Compound & Method & Remark & Bond-breaking enthalpy at 298 K [kJ/mol] \\
\hline
gas-phase reaction WCl2(NH2)4 → WCl(NH2)4 + Cl & CCSD(T)//PBE0-D3(BJ) & - & 240.4 \\
gas-phase reaction CrO2(OiPr)2 → CrO2(OiPr) + OiPr & CCSD(T)//PBE0-D3(BJ) & not checked against measurements & 324.4 \\